Calculated properties

prereaction complex for the ligand exchange MoO2I2(g) + BH3(g) → MoH(O)2I(g) + BH2I(g), S = 0 by ωB97X-D3(BJ) → B–I separation for the bond created by the reaction 3.89 angstrom, B–I Mayer BO (bond made in the reaction) 0.00